hexagonal PtSn, -0.8% biaxial strain in the (11-20) plane; r2SCAN meta-GGA; frequency of the lowest Γ-point optical mode (negative values denote imaginary frequencies): 73.43 cm^-1
Fe4HfPd (F-43m); DFT (PBEsol); frequency of the lowest Γ-point optical mode (negative values denote imaginary frequencies): 141.0 cm^-1
HgMgTe3Zn (Cm); PET-OMAD-S (machine-learned potential); frequency of the lowest Γ-point optical mode (negative values denote imaginary frequencies): 26.68 cm^-1; mean phonon thermal conductivity κph at a temperature of 300 K: 1.489 W/m-K; average lattice thermal conductivity of the isotopically pure crystal at 300 K: 1.501 W/m-K
BCRh6Sm2 (Fm-3m); DFT (PBEsol); frequency of the lowest Γ-point optical mode (negative values denote imaginary frequencies): 70.97 cm^-1
Sr2CAs2ClBr (Cm), -1.5% uniaxial strain along [010], other dimensions held; r2SCAN meta-GGA; frequency of the lowest Γ-point optical mode (negative values denote imaginary frequencies): 38.82 cm^-1
AlIn3P4 (Pm-3m); HSE06 hybrid DFT; frequency of the lowest Γ-point optical mode (negative values denote imaginary frequencies): -62.74 cm^-1
ScPtPd2 (P4/mmm); DFT (PBEsol); frequency of the lowest Γ-point optical mode (negative values denote imaginary frequencies): 130.3 cm^-1; phonon-limited in-plane resistivity ρab at 300 K: 14.83 micro-ohm cm; phonon-limited electrical resistivity ρc at 300 K: 10.94 micro-ohm cm; λep: 0.271; average distance an electron travels between collisions at 300 K: 11.63 nm
HgSe4TeZn4 (Imm2); r2SCAN meta-GGA; frequency of the lowest Γ-point optical mode (negative values denote imaginary frequencies): 19.37 cm^-1; mean phonon thermal conductivity κph at a temperature of 300 K: 2.094 W/m-K; average lattice thermal conductivity of the isotopically pure crystal at 300 K: 2.152 W/m-K
Al2In3PSb4 (R3m), +2% biaxial strain in the (0001) plane; DFT (PBEsol); frequency of the lowest Γ-point optical mode (negative values denote imaginary frequencies): 27.16 cm^-1
BaCaNi (P2_1/m), +1% uniaxial strain along [100]; SevenNet-0 (machine-learned potential) (remark: doubtful: it relaxed to a cell whose proportions differ from the given one's by over 8%); frequency of the lowest Γ-point optical mode (negative values denote imaginary frequencies): -69.36 cm^-1
SnO2 (Pnma); SevenNet-0 (machine-learned potential); frequency of the lowest Γ-point optical mode (negative values denote imaginary frequencies): 80.12 cm^-1
Hg4S5Zn (R3m); r2SCAN meta-GGA; frequency of the lowest Γ-point optical mode (negative values denote imaginary frequencies): 17.90 cm^-1; mean phonon thermal conductivity κph at a temperature of 300 K: 0.670 W/m-K; basal-plane (⊥ c) lattice thermal conductivity at T = 300 K: 0.724 W/m-K; average lattice thermal conductivity of the isotopically pure crystal at 300 K: 0.673 W/m-K